[PBEsol+D3(BJ)] As₂Sb₂SeTe₂S₃, two-dimensional (2D) nanosheet (remark: doubtful: it includes the strain energy of another functional's geometry): energy of mixing from As2Sb2SeTe5 and As2Sb2SeS5 as such sheets = 48.34 meV/atom